Calculated properties

crystal  system  theory  remark  result
neutral F atom interacting with a neutral Tc atom in vacuum  b = 0 trajectory on the lowest electronic state found, as a function of relative translational energy  scalar-relativistic ωB97M-V  not checked against measurements  distance of closest approach (at 1000 eV) 0.4582 Å; distance of closest approach (at 3000 eV) 0.2995 Å
an isolated pair of neutral Xe and Re atoms  lowest electronic state found, head-on collision, by centre-of-mass energy  scalar-relativistic CCSD(T)  not checked against measurements  distance of closest approach (at 300 eV) 1.024 Å; distance of closest approach (at 1000 eV) 0.762 Å; distance of closest approach (at 3000 eV) 0.560 Å
an isolated pair of neutral N and Ni atoms  lowest electronic state found, head-on collision, by centre-of-mass energy  scalar-relativistic MP2  not checked against measurements  distance of closest approach (at 10 eV) 1.076 Å; distance of closest approach (at 30 eV) 0.913 Å; distance of closest approach (at 100 eV) 0.708 Å; distance of closest approach (at 300 eV) 0.538 Å; distance of closest approach (at 1000 eV) 0.3647 Å; distance of closest approach (at 3000 eV) 0.2261 Å
neutral Zr atom interacting with a neutral Pb atom in vacuum  b = 0 trajectory on the lowest electronic state found, as a function of relative translational energy  scalar-relativistic MP2  not checked against measurements  distance of closest approach (at 300 eV) 0.992 Å; distance of closest approach (at 1000 eV) 0.741 Å; distance of closest approach (at 3000 eV) 0.538 Å